Mg2Cd3S5 (Imm2), +2% biaxial strain in the (100) plane; DFT (r2SCAN); ε(0) 8.1
BaAlGaB₂O₇ (R3), [112̄0] axis strained uniaxially by +1.2%; DFT (r2SCAN); ε(0) 6.4
CsCuSe (cesium copper selenide) (Cmcm), [100] axis strained uniaxially by -2.4%; DFT-PBEsol; ε(0) 7.7
In2Al3As3P2 (R3m), +1% biaxial strain in the (0001) plane; DFT (r2SCAN); ε(0) 11.3
Cs3AuSeS (R3c); DFT-PBEsol; ε(0) 7.4
Cs₂GaCl₅ (cesium gallium chloride) (I4mm), using the Cs₂InCl₅ cell parameters; DFT (r2SCAN); ε(0) 5.7
LiLa₂CuO₂Te₂ (P4̄m2); DFT (r2SCAN); ε(0) 17.9
YInGe₂O₇ (C2); DFT-PBEsol; ε(0) 11.7